Calculated properties

When the O atom (of those within 4 Å) whose 1s level changes most at an O vacancy holding one H (charge -1; with two electrons trapped on metals) in low-density amorphous structure of InGaZnO₄ at 4.75 grams per cubic centimetre is calculated with LAK ΔSCF on r²SCAN geometries (remark: not checked against measurements; a learned potential made the glass; without the cell's charged background, about 0.2 eV higher per unit of positive charge; some sites may ionize in a larger cell; some sites aren't minima in HSE06; some sites include a lasting rearrangement of the glass; most sites are probably less stable than at charge +1), the site-averaged O 1s CLS (24 sites, site BE minus mean O BE in the defect-free film) is -0.65 eV, the O 1s core-level binding energy shift relative to the O average in the defect-free film (minimum over 24 sites) is -1.40 eV, the XPS binding-energy shift of O 1s from the oxygen average in the defect-free film (highest value among 24 sites) is 0.18 eV, the chemical shift of the O 1s binding energy with respect to its average in the defect-free film, averaged over the 3 O atoms bound to 1 Ga and 2 Zn is -0.57 eV, the chemical shift of the O 1s binding energy with respect to its average in the defect-free film, averaged over the 3 O atoms bound to 2 In and 1 Zn is -1.29 eV and the average O 1s chemical shift for oxygen bonded to 1 In, 1 Ga and 1 Zn (6 sites, relative to the mean oxygen binding energy in the defect-free film) is -0.63 eV.
We ran r²SCAN on r²SCAN+rVV10 geometries on a surface Rh atom (bonded to 9 Rh, and to N and Hf of the adsorbate; 0.2 Å above the adsorbate-free surface's top heavy atom; one of 3 alike) beside intact adsorbed Hf(NMe2)4 on bare Rh(111) (coverage 1.01 per nm²) and found that its ground-state Bader charge of Rh is -0.02 e and its final-state Bader charge of Rh, including the core-hole charge is -0.11 e.
We ran transition-state theory on r²SCAN+rVV10 on the reaction [C2H3O2]H* + Ru(EtCp)2 → [C2H3O2]Ru(EtCp)* + EtCpH (Ru(EtCp)2 = bis(ethylcyclopentadienyl)ruthenium) at a full inhibitor layer of acetic acid (bound by AcOH + OH* → C2H3O2* + H2O; 3.9 per nm²) on amorphous Ta₂O₅ with 4.7 OH/nm² (1.27 nm² cell, gas at 10 Pa) (remark: not checked against measurements; one patch of a glass that a learned potential made; the reference layer relaxed to a lower form; the slab has a lower form; with estimated vibrations) and found that its Arrhenius activation energy referenced to the adsorbed state at 250 °C is 1.65 eV, its log10 of the prefactor of the reaction from the adsorbed state in s⁻¹ at 250 °C is 13.8, its log10[k(250 °C)/s⁻¹] for the adsorbed precursor state reacting is -2.0, its log10 of the backward rate constant (s⁻¹) at 250 °C is 7.1, its Arrhenius desorption energy E_des of the gaseous product, T = 250 °C is 0.77 eV and its log10 of the prefactor of desorption of the gaseous product in s⁻¹ at 250 °C is 15.0.
When tetrakis(ethylmethylamido)hafnium adsorbed on bare a-Al₂O₃ (1.11 nm² cell, gas at 10 Pa) is calculated with transition-state theory on optB88-vdW//r²SCAN+rVV10 (remark: not checked against measurements; crowded by its periodic images; includes a rearrangement of the surface; one patch of a glass that a learned potential made), the log10 θ_eq of the intact molecule at 250 °C, neglecting reactions is 0.0.
When a phosphorus interstitial in ruthenium metal (Ru) (P6₃/mmc) (most stable site, P next to 6 Ru, P taken from P2 gas) is calculated with PBEsol on rescaled r²SCAN geometries (remark: not checked against measurements; the small cell strains the interstitial, raising its energy), the dissolution energy neglecting zero-point vibrations is 2.36 eV and the energy of solution corrected for zero-point vibrations using r2SCAN frequencies is 2.42 eV.
We ran PBEsol on ScPd (Pm3̄m) (remark: not checked against measurements) and found that its ballistic conductance per unit area across the (001) plane is 0.877 ×10¹⁵ S/m², its ballistic conductance per unit area across the (110) plane is 0.991 ×10¹⁵ S/m², its ballistic conductance per unit area across the (111) plane is 1.04 ×10¹⁵ S/m² and its ⟨G/A⟩ in the ballistic limit, averaged over all plane normals is 0.987 ×10¹⁵ S/m².
When the gas-phase dissociation WO2(OMe)2⁺ → WO2(OMe) + OCH3⁺ (rearranged) is calculated with ωB97M-V//ωB97X-D3(BJ) (remark: not checked against measurements), the 0 K dissociation energy is 1.67 eV.
We ran rev-vdW-DF2//r²SCAN+rVV10 on the reaction InCp → C5H4In* + H* (by C-H scission, with the H going to the surface's N; InCp = (cyclopentadienyl)indium) on clean (100)-oriented TiN surface (1.16 nm² cell) (remark: not checked against measurements; its electronic state is in doubt) and found that its reaction energy to the adsorbed products, relative to the separated reactants is 0.44 eV.
When the band of the Ge-H stretch of GeH bonded to three Si (one mode per cell) at the reacting site after the step Cl* + H* → HCl(g) (with one atom from each of two neighbouring top atoms that aren't dimerised (SiH-Cl and GeH-H); each site atom also has an outer H) on H/Si(001)-(2×1) (fully covered apart from the reacting sites) (2.4 nm² cell) is calculated with r²SCAN+rVV10 (remark: the product may have lower forms), the ⟨d⟩ of the stretching bonds is 1.539 angstrom and the Cartesian spring constant between the bonded atoms along the internuclear axis is 15.1 eV/Å².
We ran HSE06 on substitutional Pt on the Mo site in freestanding 2H-MoTe₂ monolayer (remark: a hybrid suits the metal reservoir poorly; a lower bound, as the guest's own compounds aren't counted; not checked against measurements) and found that its E^f(q = 0) at the Mo-rich limit, Pt chemical potential set by bulk fcc Pt is 1.70 eV and its E^f(q = 0) at the Te-rich limit, Pt chemical potential set by bulk fcc Pt is 0.70 eV.
We ran a collision-limit estimate on ωB97M-V//PBE0-D3(BJ) on the gas-phase reaction [TiH4]2 → 2 TiH4 (remark: not checked against measurements; unsure, as CCSD(T) disagrees) and found that its log10(k∞,max/s⁻¹) at 200 °C is -1.2, its log10(k∞,max/s⁻¹) at 300 °C is 1.9 and its log10(k∞,max/s⁻¹) at 400 °C is 4.0.
We ran transition-state theory on r²SCAN+rVV10 on (cyclopentadienyl)tris(dimethylamido)zirconium adsorbed on amorphous SiO2 with 4.1 OH per nm² (1.45 nm² cell, gas at 10 Pa) (remark: not checked against measurements; one patch of a glass that a learned potential made; the slab has a lower form) and found that its log10 θ_eq of the intact molecule at 250 °C, neglecting reactions is -4.8.
We ran harmonic transition-state theory on r²SCAN+rVV10//rev-vdW-DF2 on the reaction Me-amd* + H2O* → HMe-amd* + OH* on Cu(111) (HMe-amd: N,N'-dimethylacetamidine, Me-amd: N,N'-dimethylacetamidinate) (remark: the same calculation in rev-vdW-DF2 missed its lab check on barriers) and found that its common logarithm of the rate constant of the forward reaction in s⁻¹ per site, at 200 °C and unit coverages is 10.9, its common logarithm of the rate constant of the forward reaction in s⁻¹ per site, at 300 °C and unit coverages is 10.8, its common logarithm of the rate constant of the forward reaction in s⁻¹ per site, at 400 °C and unit coverages is 10.7 and its log10 of the reverse rate constant in s⁻¹ at 300 °C, per site at unit coverages is 11.5.
When adsorbed SiF on the Si-terminated (011) facet of IrSi (axes chosen so that b < a < c) is calculated with rev-vdW-DF2, the net Bader charge of the adsorbate is 0.65 e, the adsorption-induced work function change at a coverage of one adsorbate per 1.57 nm² is 0.11 eV and the harmonic ν_max of the adsorbate is 845 cm⁻¹.
When the reaction GaCl3(py)* + 3 H* (on O) → Ga vacancy holding 3 H + GaCl3(py)(g) (py = pyridine) at a top Ga atom (originally bonded to 3 O) on bare β-Ga2O3(010) (1.37 nm² cell) is calculated with r²SCAN+rVV10 (remark: not checked against measurements; a state may be metastable; the surface is metastable, as it has a lower form), the desorption energy (E_des) of the etch product is 3.13 eV.
We ran r²SCAN ΔSCF on Ge on In's site in bixbyite In2O3 (Ia-3) (charge +1, on the In site with 6 O at 2.18 Å, atom: In with 6 O at 2.11 to 2.29 Å, 3.3 Å from the defect) (remark: such values missed their lab check, which had only other elements) and found that its ΔE_B(In 3d) relative to the same site in the perfect lattice is 0.44 eV, its In 3d XPS chemical shift vs. the mean of all indium sites in the defect-free crystal is 0.45 eV, its initial-state In 3d binding-energy shift with respect to the corresponding site in the pristine crystal is 0.44 eV and its final-state contribution to the In 3d core-level shift relative to the same site in the perfect crystal is 0.00 eV.
When the gas-phase dissociative ionization e⁻ + PGMEA → CH3OCH2C(CH3)OC(O)CH3⁺ + H + 2 e⁻ (parent molecule: 1-methoxy-2-propyl acetate) is calculated with r²SCAN-D4//ωB97X-D3(BJ), the thermodynamic threshold (T = 0 K) is 10.14 eV.
When neutral aqueous hydrolysis of Ga(OH)₂(H₂O)–PH₂ (a cluster mimicking GaP) at the Ga–P bond (no further explicit waters, etchant at 1 mol/L, hydrolysis) is calculated with LC-ωPBE-D3(BJ)/SMD//B3LYP-D4 (remark: this method missed its lab check; the change with temperature is unreliable; the metal has fewer neighbors than in many solids, so may react far more easily than its film; the metal may hold too few waters; ωB97M-V's barriers on metals are below measured ones), the log10 of the reaction rate per bond in 1/s from the Eyring equation for pure water at 80 °C is 1.1 and the log10 of the reaction rate per bond in 1/s from the Eyring equation for pure water at 160 °C is 2.3.
When nickel monoaluminide (NiAl) (Pm3̄m) (in tension along [100], other stresses relaxed) is calculated with r²SCAN (remark: past the first instability in r2SCAN), the transverse strain ε_[010] under an applied tensile strain of 40% is -10.6 %, the transverse strain ε_[010] under an applied tensile strain of 42.5% is -10.8 %, the transverse strain ε_[010] under an applied tensile strain of 45% is -10.9 %, the transverse strain ε_[010] under an applied tensile strain of 47.5% is -11.1 %, the transverse strain ε_[010] under an applied tensile strain of 50% is -11.2 % and the transverse strain ε_[010] under an applied tensile strain of 52.5% is -11.3 %.
We ran PBEsol on cubic Laves phase LaRh₂ (r2SCAN structure) and found that its ballistic conductance per unit area across the (001) plane is 0.431 ×10¹⁵ S/m², its ballistic conductance per unit area across the (110) plane is 0.406 ×10¹⁵ S/m² and its ballistic conductance per unit area across the (111) plane is 0.401 ×10¹⁵ S/m².
When an In atom (neighbours O at 2.07, 2.12, 2.16, 2.27 and 2.30 Å; H at 2.06 Å; nearest metal Zn at 3.00 Å; 2.06 Å from the defect) at interstitial H (charge 0; as H on metal; nearest metals Zn at 1.7 Å, In at 2.1 Å, In at 2.5 Å, Zn at 2.9 Å and Zn at 3.0 Å) in amorphous indium-zinc oxide (1:2 In:Zn) is calculated with r²SCAN (remark: a learned potential made the glass; the structure isn't a minimum in HSE06; this method's Ga and In couplings were 30 to 70% too small in two measured radicals; the isotropic part lacks core polarization; this form is never the stable one in HSE06), the isotropic hyperfine parameter a for In-115 is -137 MHz, the ¹¹⁵In A-tensor principal value (smallest by absolute value) is -120 MHz, the ¹¹⁵In A-tensor principal value (middle by absolute value) is -145 MHz and the largest-magnitude principal value of the ¹¹⁵In hyperfine tensor is -147 MHz.
We ran r²SCAN-D4//ωB97X-D3(BJ) on the product complex of the gas-phase ligand exchange SiF4 + AlH3 → SiHF3 + AlH2F (singlet) (remark: not checked against measurements) and found that its H_rel (298 K, separated reactants as zero) is -85.3 kJ mol⁻¹.
When the gas-phase dissociative electron attachment e⁻ + SiMe3(vinyl) → SiMe2(vinyl)⁻ + CH3 is calculated with ωB97M-V//ωB97X-D3(BJ) (remark: not checked against measurements), the thermodynamic threshold (T = 0 K) is 2.89 eV.
When AlN (wurtzite), Mg content 8.33% and Zr content 8.33% of cation sites ((0001) film at +1% biaxial strain, one quasi-random Al40Mg4Zr4N48 cell) is calculated with r²SCAN+rVV10, the mean in-plane Born effective charge of N (plane normal to c) is -2.61 e and the average Born effective charge of N along the c axis is -2.81 e.
We ran rev-vdW-DF2 on solid Sn(C7H15N2O)2 (C7H15N2O has SMILES CN(C)C([O-])=NC(C)(C)C) (molecular crystal, space group P-1, 2 formula units per primitive cell) and found that its density is 1.503 g/cm³ and its wavenumber of the softest optical mode at Γ is 35 cm⁻¹.
We ran HSE06 on r²SCAN geometries on an In atom (neighbours O at 2.03, 2.10, 2.30 and 2.44 Å; nearest metal In at 2.99 Å; 1.72 Å from the defect) with the most spin in its sphere at an O vacancy holding one H (charge 0; as H on metal; the missing O was bonded to 2 In, 1 Ga and 1 Zn; nearest metals In at 1.7 Å, In at 1.8 Å, Ga at 2.5 Å, Zn at 2.6 Å and Zn at 3.2 Å) in amorphous multicomponent oxide with In, Ga and Zn cations in a mole ratio of 2:1:3 (remark: not checked against measurements; a learned potential made the glass; this method's Ga and In couplings were 30 to 70% too small in two measured radicals; the isotropic part lacks core polarization; this form is never the stable one in HSE06) and found that its isotropic hyperfine parameter a for In-115 is 2279 MHz, its ¹¹⁵In A-tensor principal value (smallest by absolute value) is 2177 MHz, its ¹¹⁵In A-tensor principal value (middle by absolute value) is 2182 MHz and its largest-magnitude principal value of the ¹¹⁵In hyperfine tensor is 2476 MHz.
We ran r²SCAN+rVV10//rev-vdW-DF2 on the reaction MoO(OH)F2* + H* → MoOF2* + H2O* on Mo(110) (remark: the same calculation in rev-vdW-DF2 missed its lab check; the saddle is only one stage's, and another may be higher; DFT didn't follow the whole path) and found that its activation energy relative to the separately adsorbed reactants is 1.87 eV.
We ran r²SCAN ΔSCF on an O atom (neighbours Zn at 2.03 Å (which has 4 O), Zn at 2.03 Å (4 O), In at 2.13 Å (6 O), In at 2.25 Å (6 O)) in amorphous multicomponent oxide with In, Ga and Zn cations in a mole ratio of 2:1:1 (defect-free, quenched sample 4) (remark: not checked against measurements; a learned potential made the glass) and found that its O 1s binding energy relative to the average for oxygen in the defect-free film is -0.28 eV.
We ran DD-r²SCAN on a substitutional gallium impurity at the tin site in tetragonal rutile stannic oxide (in its lowest form at each charge) (remark: not checked against measurements) and found that its acceptor level (0/-) above E_v is 1.32 eV, its rate of change with pressure of E_T − E_V for the (0/-1) level is -6 meV/GPa and its pressure derivative of the (0/-1) level depth below the conduction-band minimum is 59 meV/GPa.
We ran optB88-vdW//rev-vdW-DF2 on dissociation of adsorbed Nb(CH₃)₃Cl₂ into Nb(CH₂)(CH₃)₂Cl₂* and H* on Si-terminated NbSi₂(101̄2) (remark: the same calculation in rev-vdW-DF2 missed its lab check; the barrier may be too low, as DFT didn't follow the whole path) and found that its forward activation barrier from the adsorbed reactant is 0.50 eV and its E_a,app (from the gas-phase reactant) is -1.07 eV.
When the aqueous equilibrium C7H6O3 ⇌ C7H5O3⁻ + H⁺ (ligand, in any protonation state: salicylate) is calculated with PBE0-D3(BJ)/SMD//B3LYP-D4 with 12 explicit outer waters (remark: the method's mean absolute error on like measurements is 1.6 log units), the pKa value at 25 °C is 1.9.
We ran scalar-relativistic LDA on an isolated system of one neutral neon atom and one neutral nickel atom (lowest electronic state found, relative to the separate atoms) (remark: not checked against measurements) and found that its pair interaction energy at an interatomic distance of 1 Å is 38.21 eV, its pair interaction energy at an interatomic distance of 1.1 Å is 22.12 eV, its pair interaction energy at an interatomic distance of 1.2 Å is 12.55 eV, its pair interaction energy at an interatomic distance of 1.3 Å is 6.977 eV, its pair interaction energy at an interatomic distance of 1.4 Å is 3.811 eV and its pair interaction energy at an interatomic distance of 1.5 Å is 2.062 eV.